Cd3GaSb3 [P-6m2, No. 187] was studied in r2SCAN+rVV10, where its net magnetic moment μ equals 0.0 μB per atom.
Within r2SCAN, CoIr4Al5 [P4/mmm, No. 123] is found to have a net magnetic moment μ of 0.0 μB per atom.
Within PBE, Al(OH)F2 [I41/amd, No. 141] is found to have a net magnetic moment μ of 0.0 μB per atom.
Within r2SCAN, Th5Sn3 [P63/mcm, No. 193] is found to have a net magnetic moment μ of 0.0 μB per atom.
(BrCl)(ICl) [Aem2, No. 39] was studied in r2SCAN+D3, where its net magnetic moment μ equals 0.0 μB per atom.
Within r2SCAN+rVV10, SrI2·H2O [Pnma, No. 62] is found to have a net magnetic moment μ of 0.0 μB per atom.
Within r2SCAN+U, LiMgFeV2O8 [Cm, No. 8] is found to have a net magnetic moment μ of 0.0 μB per atom.
Within r2SCAN, LiNi3O4 [Pm-3m, No. 221] is found to have a net magnetic moment μ of 0.0 μB per atom.
beryllium sulphate [I-4, No. 82] was studied in r2SCAN+rVV10, where its net magnetic moment μ equals 0.0 μB per atom.
Cu2(OH)3Cl [C2/m] was studied in r2SCAN, where its net magnetic moment μ equals 0.0 μB per atom.
LiZr2Tc [Fm-3m] was studied in r2SCAN, where its net magnetic moment μ equals 0.0 μB per atom.
Cs2CrI6 [Fm-3m, No. 225] was studied in PBE, where its net magnetic moment μ equals 0.0 μB per atom.
Within PBE, KUCu2P2 [P-3m1] is found to have a net magnetic moment μ of 0.0 μB per atom.
Y3Au3Sb4 [I-43d, No. 220] was studied in r2SCAN, where its net magnetic moment μ equals 0.0 μB per atom.
RuGe4P4 [P1] was studied in r2SCAN, where its net magnetic moment μ equals 0.0 μB per atom.
Within PBE, Cr2Pt4Ge [I4/mmm, No. 139] is found to have a net magnetic moment μ of 0.0 μB per atom.
CaGd2Se4 [Fd-3m, No. 227] was studied in r2SCAN, where its net magnetic moment μ equals 0.0 μB per atom.
Li2S [Pnma] was studied in r2SCAN+rVV10, where its net magnetic moment μ equals 0.0 μB per atom.
Within HSEsol, Ba2AgIO6 [R-3, No. 148] is found to have a net magnetic moment μ of 0.0 μB per atom.
Co8Pt [I4/mmm, No. 139] was studied in r2SCAN, where its net magnetic moment μ equals 1.7 μB per atom.
CsOsO3F3 [R-3m, No. 166] was studied in r2SCAN+rVV10, where its net magnetic moment μ equals 0.0 μB per atom.
Within r2SCAN+D4, NHCl4 [Cm, No. 8] is found to have a net magnetic moment μ of 0.0 μB per atom.
Within r2SCAN, NaCo8S8 [Fm-3m, No. 225] is found to have a net magnetic moment μ of 0.1 μB per atom.
Within r2SCAN+rVV10, Cu3PdTe2I3 [P3m1, No. 156] is found to have a net magnetic moment μ of 0.0 μB per atom.
TaVGeC [P-6m2, No. 187] was studied in r2SCAN, where its net magnetic moment μ equals 0.0 μB per atom.
tripotassium hexachloromolybdate [P21/c, No. 14] was studied in PBE, where its net magnetic moment μ equals 0.0 μB per atom.
Within r2SCAN+U, MnTeO4 [I41md] (remark: the magnetic order is undecided) is found to have a net magnetic moment μ of 0.8 μB per atom.
Within r2SCAN, Cs2TlF5 [Immm, No. 71] is found to have a net magnetic moment μ of 0.0 μB per atom.
Within r2SCAN+rVV10, aluminium antimonate [I41md, No. 109] is found to have a net magnetic moment μ of 0.0 μB per atom.
Within r2SCAN, barium titanium selenide [P63mc, No. 186] is found to have a net magnetic moment μ of 0.0 μB per atom.
Ba3Sc4O9 [I4/mmm, No. 139] was studied in r2SCAN, where its net magnetic moment μ equals 0.0 μB per atom.
MnCrN2 [I-42d] was studied in r2SCAN+rVV10, where its net magnetic moment μ equals 0.0 μB per atom.